{"formula": "MgZnAl4Se8", "sg": "R3m", "xc": "MACE-MPA-0 (machine-learned potential)", "elastic tensor component C44 [GPa]": 18.07, "isotropic Poisson ratio (VRH)": 0.348, "longitudinal wave velocity of the polycrystalline aggregate [km/s]": 4.643, "polycrystalline transverse sound velocity [km/s]": 2.241, "elastic-constant Debye temperature TD [K]": 266.2}